Calculated properties

HSE06 gives Re2MgBa3O9 in P-3m1, #164 a calculated smallest direct band-gap energy E_g,dir of 1.21 eV.
r2SCAN predicts that KH4F5 in I4_1/a, #88 has a calculated smallest direct band-gap energy E_g,dir of 8.50 eV.
HSE06 predicts that CrLiRb2O4 in Fddd, #70 has a calculated smallest direct band-gap energy E_g,dir of 2.54 eV.
r2SCAN+rVV10 predicts that K2ScGaBr6 in R-3 has a calculated smallest direct band-gap energy E_g,dir of 2.63 eV.
HSE06 gives CoSeI in Pmmn a calculated smallest direct band-gap energy E_g,dir of 0.70 eV.
GW (G₀W₀@r2SCAN) predicts that TiAgLaO4 in P4/nmm, #129 has a calculated smallest direct band-gap energy E_g,dir of 3.38 eV, a spectral weight of the quasiparticle peak at the VBM of 0.75, a renormalisation factor Z at the conduction-band minimum of 0.81, a calculated fundamental gap including spin–orbit effects of 3.07 eV and a calculated lowest direct energy gap with spin–orbit effects of 3.36 eV.
HSE06 predicts that SrGeSe3 in P21/c has a calculated smallest direct band-gap energy E_g,dir of 1.60 eV and a calculated fundamental gap including spin–orbit effects of 1.29 eV.
HSE06 gives lanarkite-type Pb2O5Se a calculated smallest direct band-gap energy E_g,dir of 4.02 eV, a calculated fundamental gap including spin–orbit effects of 3.61 eV and a calculated lowest direct energy gap with spin–orbit effects of 3.93 eV.
HSE06 gives Ac2MnIrO8 in P-1 a calculated smallest direct band-gap energy E_g,dir of 1.12 eV.
r2SCAN+rVV10 predicts that WNaCsS4 in P2_1/m, #11 has a calculated smallest direct band-gap energy E_g,dir of 2.23 eV and a calculated fundamental gap including spin–orbit effects of 2.07 eV.
r2SCAN+rVV10 predicts that C13H21Cl2Ir in P-1, #2 has a calculated smallest direct band-gap energy E_g,dir of 2.79 eV and a calculated fundamental gap including spin–orbit effects of 2.63 eV.
r2SCAN predicts that NaSb3O4Cl2 in Amm2, #38 has a calculated smallest direct band-gap energy E_g,dir of 2.95 eV and a calculated fundamental gap including spin–orbit effects of 2.24 eV.
HSE06 predicts that PbMo2O11Se2 in P-1, #2 has a calculated smallest direct band-gap energy E_g,dir of 3.45 eV, a calculated fundamental gap including spin–orbit effects of 3.25 eV and a calculated lowest direct energy gap with spin–orbit effects of 3.43 eV.
r2SCAN+rVV10 predicts that K3SeF in Pm-3m has a calculated smallest direct band-gap energy E_g,dir of 2.99 eV.
r2SCAN+rVV10 gives C8H6BrN in P-1 a calculated smallest direct band-gap energy E_g,dir of 3.75 eV.
HSE06 predicts that C16H17N3O3 in P-1, #2 has a calculated smallest direct band-gap energy E_g,dir of 4.56 eV and a calculated fundamental gap including spin–orbit effects of 4.53 eV.
HSE06 predicts that PtSe in P4_2/m, #84 has a calculated smallest direct band-gap energy E_g,dir of 1.17 eV, a calculated fundamental gap including spin–orbit effects of 0.97 eV and a calculated lowest direct energy gap with spin–orbit effects of 1.01 eV.
r2SCAN+rVV10 gives PaMnLiSe4 in Imma, #74 a calculated smallest direct band-gap energy E_g,dir of 0.78 eV and a calculated fundamental gap including spin–orbit effects of 0.61 eV.
r2SCAN+U+rVV10 gives CoKI3 in P6_3/mmc, #194 a calculated smallest direct band-gap energy E_g,dir of 1.90 eV and a calculated fundamental gap including spin–orbit effects of 1.79 eV.
HSE06 gives MoW3Te4Se4 in P3m1, #156 a calculated smallest direct band-gap energy E_g,dir of 0.90 eV, a calculated fundamental gap including spin–orbit effects of 0.59 eV and a calculated lowest direct energy gap with spin–orbit effects of 0.59 eV.
HSE06 gives Sb2Te2O7 in C2/m, #12 a calculated smallest direct band-gap energy E_g,dir of 3.49 eV, a calculated fundamental gap including spin–orbit effects of 3.41 eV and a calculated lowest direct energy gap with spin–orbit effects of 3.43 eV.
HSE06 predicts that AgK2Rb3F6 in C2/m, #12 has a calculated smallest direct band-gap energy E_g,dir of 5.16 eV and a calculated fundamental gap including spin–orbit effects of 5.05 eV.
r2SCAN+rVV10 gives C15H13F in Cc, #9 a calculated smallest direct band-gap energy E_g,dir of 3.48 eV.
HSE06 gives MgSrH4 in Cmc2_1, #36 a calculated smallest direct band-gap energy E_g,dir of 4.25 eV and a calculated fundamental gap including spin–orbit effects of 3.70 eV.
HSE06 gives IrCsO4 in C2/c, #15 a calculated smallest direct band-gap energy E_g,dir of 1.91 eV, a calculated fundamental gap including spin–orbit effects of 1.93 eV and a calculated lowest direct energy gap with spin–orbit effects of 1.94 eV.
GW (G₀W₀@r2SCAN) gives MnBaSbF in P4/nmm, #129 a calculated smallest direct band-gap energy E_g,dir of 1.62 eV, a calculated fundamental gap including spin–orbit effects of 1.47 eV, a spectral weight of the quasiparticle peak at the VBM of 0.74 and a renormalisation factor Z at the conduction-band minimum of 0.74.
HSE06 gives C15H17NO5S2 in P2_1, #4 a calculated smallest direct band-gap energy E_g,dir of 3.21 eV and a calculated fundamental gap including spin–orbit effects of 3.20 eV.
Experiment gives SnBa2CsS4Cl (α, monoclinic) a band gap of 2.6 eV. r2SCAN+rVV10 predicts that SnBa2CsS4Cl in P2_1/c, #14 has a calculated smallest direct band-gap energy E_g,dir of 3.15 eV and a calculated fundamental gap including spin–orbit effects of 3.11 eV.
HSE06 predicts that MgAg2P2S6 in C2/c, #15 has a calculated smallest direct band-gap energy E_g,dir of 3.69 eV and a calculated fundamental gap including spin–orbit effects of 3.52 eV.
HSE06 gives C14H10Ag2N2O9 in C2/c, #15 a calculated smallest direct band-gap energy E_g,dir of 3.36 eV and a calculated fundamental gap including spin–orbit effects of 3.28 eV.
HSE06 gives CdCs2P2O7 in Pnma, #62 a calculated smallest direct band-gap energy E_g,dir of 5.32 eV and a calculated fundamental gap including spin–orbit effects of 5.32 eV.
HSE06 gives RhTeAt in C2/m a calculated smallest direct band-gap energy E_g,dir of 0.79 eV and a calculated fundamental gap including spin–orbit effects of 0.00 eV.